DFT-r2SCAN run on orthorhombic Ti2Te [Pnma] finished: bulk modulus B_0 = 109 GPa
r2SCAN+rVV10 run on monoclinic Cu2ZnGeTeS3 [Cm] finished: bulk modulus B_0 = 76 GPa
DFT-r2SCAN run on orthorhombic NaLuTi2O6 [Pmc21] finished: bulk modulus B_0 = 165 GPa
r2SCAN+rVV10 run on Li2CeCl6 [P-31m] finished: bulk modulus B_0 = 17 GPa
DFT-r2SCAN run on orthorhombic CaCoPt2Si2 [Cmmm] finished: bulk modulus B_0 = 169 GPa
r2SCAN+rVV10 run on Na3AlTe3 [P21/c] finished: bulk modulus B_0 = 19 GPa
r2SCAN+rVV10 run on monoclinic Pb3TiO5 [P21] finished: bulk modulus B_0 = 31 GPa
DFT-r2SCAN run on monoclinic LiNi4O5 [C2/m] finished: bulk modulus B_0 = 188 GPa
DFT-r2SCAN run on tetragonal ZrPd2Si2 [I4/mmm] finished: bulk modulus B_0 = 173 GPa
r2SCAN+rVV10 run on cubic PtGaSn [F-43m] finished: bulk modulus B_0 = 124 GPa
r2SCAN+rVV10 run on Sc2Ni2Sn [P4/mbm] finished: bulk modulus B_0 = 115 GPa
DFT-r2SCAN run on orthorhombic CuPtAsS2 [Cmc21] finished: bulk modulus B_0 = 119 GPa
DFT-r2SCAN run on Sr2PtN2 [I4/mmm] finished: bulk modulus B_0 = 78 GPa
DFT-r2SCAN run on B2 ScAl finished: bulk modulus B_0 = 82 GPa
DFT-r2SCAN run on orthorhombic Sc5VRu6 [Cmmm] finished: bulk modulus B_0 = 167 GPa
DFT-r2SCAN run on Ho4Tl5 [P63/mcm] finished: bulk modulus B_0 = 60 GPa